CrMo₂N₄Nb [P3m1, No. 156], P3m1 site ordering, fraction of unlike pairs = 4%; BEEF-vdW; density of states N(E) averaged over approximately EF ± 0.4 eV 0.582 states/eV per atom; total energy with respect to the P3m1 configuration with 9% unlike-atom pairs -2.285 meV/atom
InGeP [P3m1], +1.5% biaxial strain in the (0001) plane, other dimensions held; PBEsol+D3(BJ); elastic strain energy 5.278 meV/atom; mean biaxial stress (tension positive) 2.329 GPa
Ga₂O₂ScY₅ [Amm2, No. 38], +4.5% shear deformation between [010] and [100]; PET-OMAD-S (machine-learned potential); elastic strain energy 6.516 meV/atom; shear stress σs 2.377 GPa
alpha-Li₃N, under biaxial strain of -2.4% in the (0001) plane; TASK; electron effective mass m* 0.35 m₀
CN₂Sc₆ [C2/m, No. 12]; HISS; density of states N(E) averaged over approximately EF ± 0.2 eV 0.461 states/eV per atom
AlF₆K₂ [P3̄m1, No. 164], at 10 GPa; DFT-LDA; density of states N(E) averaged over approximately EF ± 0.2 eV 1.270 states/eV per atom
CdIr₇ [Fm3̄m, No. 225]; HSE06 hybrid DFT; bulk modulus K 338 GPa
LiLuF4 [P2/c]; SevenNet-0+D3(BJ) (machine-learned potential); volume per atom 11.3 Å³ per atom